[ωB97M-V/SMD//B3LYP-D4] cleavage of the Ge–H bond in the germanium cluster model Ge(GeH3)3–H by HF in aqueous solution, 1 M etchant, +3 explicit H2O, direct reaction, no adduct formed (remark: this method missed its lab check): complexation free energy at 25 °C (reactant complex minus separated reactants) = 24.9 kJ mol⁻¹, G(TS) − ΣG(isolated reactants) at 25 °C for Ge–F formation and Ge–H scission with H transfer = 148.5 kJ mol⁻¹, Gibbs free energy of the product complex relative to the separated reactants at 25 °C = 19.8 kJ mol⁻¹
[rev-vdW-DF2] CH2CH* on Al/Sc-terminated Al3Sc(111) precovered with 13.8 N*/nm², 1.16 nm² surface supercell (remark: the surface itself rearranges; the layer rearranges into a higher form than its reference, and a lower one may exist; the layer has a lower arrangement that the search missed; the layer is metastable): minimum adsorbate–surface C–Al distance = 2.02 Å, minimum adsorbate–surface C–Sc distance = 2.39 Å, minimum adsorbate–surface H–Sc distance = 2.25 Å, maximum C-H bond length within the adsorbate = 1.12 Å, intra-adsorbate C–C bond length = 1.55 Å
[r²SCAN+rVV10] tetragonal (P42/nmc) HfO2 with Gd on 12.5% of the cation sites and compensating vacancies on 3.12% of the O sites, clamped to the polar phase's (001) plane at 0% biaxial strain, in its own lowest orientation, one quasi-random Hf28Gd4O62 cell (remark: the tetragonal cell is distorted, and is tetragonal only on average): ECN of Gd = 7.4, mean bond length at Gd sites = 2.356 Å, ECN of Hf = 6.5, mean bond length at Hf sites = 2.128 Å, ECN of O = 3.3, mean bond length at O sites = 2.147 Å
[r2SCAN meta-GGA] an O vacancy near the interface of Hf0.5Zr0.5O2/SiO2 on Si(001), 0.8 Å into the amorphous SiO2 from interface 3, the second interface of SiO2 with Hf0.5Zr0.5O2, at a site bonded to 1 Hf + 1 Si + 1 Zr (remark: one site in one model; one charge is only metastable; the defect moves or rebonds away from this site; not converged with the cell's size; the same calculation in HSE06 missed its lab check): (+2/0) charge transition level above the Si VBM = -0.44 eV, (+1/0) charge transition level above the Si VBM = -1.04 eV
[r2SCAN meta-GGA] amorphous InGaZnO4, O atom (bonded to 1 In and 2 Ga; 3.02 Å from the defect) at an O vacancy (charge 0; the missing O was bonded to 2 In and 1 Ga; nearest metals In at 1.9 Å, In at 1.9 Å, Ga at 3.0 Å, In at 3.1 Å and Ga at 3.5 Å) (remark: such values missed their lab check; a learned potential made the glass): ¹⁷O NMR quadrupolar coupling parameter C_Q = 5.59 MHz, EFG asymmetry parameter η = 0.66
[DFT (PBEsol)] Co grown pseudomorphically on Cu(110) (remark: the same calculation in r2SCAN+rVV10 missed its lab check on wetting): formation energy per atom of monolayer 1 relative to the unstrained bulk metal (negative = wetting) = 0.98 eV, formation energy per atom of monolayer 2 relative to the unstrained bulk metal = -0.15 eV, formation energy per atom of monolayer 3 relative to the unstrained bulk metal = 0.03 eV, change in surface energy on adding the first monolayer, relative to the bulk metal = 1.76 J m⁻², binding energy per atom of the first monolayer relative to free atoms (positive = bound) = 4.83 eV, energy of the substrate-capped first monolayer relative to the uncapped overlayer, per film atom = -0.38 eV
[r2SCAN meta-GGA] non-crystalline In–Ga–Zn oxide with [In]:[Ga]:[Zn] = 1:1:2, In atom (bonded to 5 O; 3.82 Å from the defect) at interstitial H (charge +1; as a hydroxyl; nearest metals Ga at 2.3 Å, Zn at 2.4 Å, Ga at 2.7 Å, Zn at 2.9 Å and Ga at 3.6 Å) (remark: not checked against measurements; a learned potential made the glass; without the cell's charged background, about 0.2 eV higher per unit of positive charge; with the core hole its sign may differ): initial-state indium 1s core-electron binding energy minus its mean value in the film without defects = 0.14 eV, In 1s BE shift (initial state only, same atom, defective minus pristine) = 0.10 eV
[HSE06 ΔSCF on r²SCAN+rVV10 geometries] bare Ge(100), with buckled dimers (p(2×2)), surface Ge atom (bonded to 3 Ge, and to Hf of the adsorbate; 0.3 Å below the adsorbate-free surface's top heavy atom) beside intact adsorbed HfCl4, coverage 0.78 per nm² (remark: its lab check passed, but had no case like this; a 3p hole stands in for the 3d one): EB(Ge 3d5/2) (adsorbate-free surface E_vac = 0, calibrated to one experimental line) = 33.57 eV, ΔBE(Ge 3d5/2) vs. the substrate peak = -0.25 eV
[ωB97M-V//r²SCAN+rVV10] Si(111) with every top Si atom bearing a single H, etch step (*Si)3SiH + H2O(g) → (*Si)2SiH(OH) + *SiH (H2O breaking the Si-Si back bond), surface unit cell of 1.15 nm² (remark: r2SCAN+rVV10 missed its lab check on barriers): activation barrier relative to the adsorbed state = 1.92 eV, transition state energy with respect to the separated reactants = 1.81 eV, backward reaction barrier = 1.76 eV, highest overall barrier between any state and a later state on the energy profile = 1.92 eV
[DD-r²SCAN] GaP, technetium substitutional on gallium, μ_tot(q = 0) = 0 μB, μ_tot(q = -1) = 1 μB (remark: from an extrapolated curve; such barriers missed their lab check, and real ones can be far lower): classical activation energy for electron capture at charge 0, from the CC diagram = 0.31 eV
[ωB97X-D3(BJ)] intermediate structure in the gas-phase conversion of Ni(PF3)3 and H2 into NiH2(PF3)3 by oxidative addition, singlet, with both the reactant and the product bonds: breaking H–H bond length = 0.83 Å, bond order (Mayer) of the cleaving H–H bond = 0.69, Ni-H bond distance (bond that forms during the reaction) = 1.65 Å, bond order (Mayer) of the Ni–H bond formed on going from reactants to products = 0.29
[HISS] missing O atom near the interface of amorphous ZrO2 with amorphous Al2O3, layer: amorphous ZrO2, distance from interface 2: 4.1 Å, bonded atoms: 3 Zr (remark: one site in one model; a metastable level in HSE06; the glass itself may hold the carrier; not converged with the cell's size; a lower structure may be missing; the same calculation in HSE06 missed its lab check): defect level (+2/+1) above EV of a-ZrO2 = 5.05 eV